{"formula": "perovskite VScO3", "case": "neutral vanadium monovacancy, cell size N_atoms = 40", "xc": "DFT-r2SCAN", "average outward displacement of the defect's nearest neighbors [Å]": 0.152, "maximum atomic displacement in the host lattice [Å]": 0.248}
{"formula": "Ti5AlSn2", "sg": "I4/mcm", "case": "(101) surface, 11.5 Å film", "xc": "DFT-HSE06", "density of states N(E) averaged over approximately EF ± 0.2 eV [states/eV per atom]": 0.671}
{"formula": "IrNi3Si4", "sg": "R3", "case": "Mn substituting for Ni, 1 in 12", "xc": "r²SCAN+rVV10", "remark": "doubtful: it includes the strain energy of another functional's geometry", "ΔE_sub [eV]": -0.33}
{"formula": "IrTi2Ge2", "sg": "No. 12", "xc": "DFT-HSE06", "remark": "doubtful: it includes the strain energy of another functional's geometry", "E_form [eV/atom]": -0.69}